Calculated properties

rVV10 gives Sn substituting for Mo in MoO3-II (P21/m) (1 in 8) a net magnetic moment of the simulation cell (spin only) of 2 μB and a maximum site-projected spin moment of 0.942 μB.
r2SCAN+rVV10 predicts that the (11-20) facet of Cl6GeKV (P312) (9.8 Å film) has a net spin moment of 0.22 Bohr magnetons per atom.
HSE06 gives Mg4RbSb3 (R-3m) a theoretical maximum gap around the Fermi energy of 1.172 eV and a theoretical gap between the highest occupied and lowest unoccupied levels of 1.172 eV.
HSE06 predicts that O16Sn7Ti (C2) has an energy of mixing ΔE_mix (reference states: TiO2 and SnO2, both in space group Pbcn) of 9.104 meV/atom.
HSE06 gives As substituting for Te (site 1 of 3) in Pb3SeSnTe3 (R3m) (1 in 12) a theoretical gap between the highest occupied and lowest unoccupied levels of 0.000 eV.
r2SCAN gives Co substituting for Ni in BiNiTe (Pmn21) (1 in 8) a substitution energy of 0.42 eV.
LDA predicts that In substituting for Ga (site 1 of 2) in AlAs3Ga2 (C2221) (1 in 8) (remark: doubtful: it includes the strain energy of another functional's geometry) has a substitution energy of 0.32 eV.
MS0 predicts that the (010) facet of AuBa4Sr (P21/m) (12.5 Å film) has a vacuum work function of 2.23 eV.
PET-MAD-S 1.6 (machine-learned potential) gives Pb2CdTe3 (Immm) an incompressibility of 41 GPa.
LDA predicts that Cr substituting for Ge in A15 V3Ge (Pm-3n) (12.5% Cr) has an average DOS within approximately ±0.4 eV of the Fermi level of 1.197 states/eV per atom.
PBEsol gives the (010) facet of CaHfLa2O6 (P21/c) (9.0 Å film) an electron affinity (EA) of 2.07 eV.
rev-vdW-DF2 predicts that a (001) film of HfIn2 (about 13 Å thick) has an average DOS within approximately ±0.2 eV of the Fermi level of 0.439 states/eV per atom.